Calculated properties

AuLiRb2H6 in I4/mmm by HSE06 hybrid DFT -> volume 17 Å^3/atom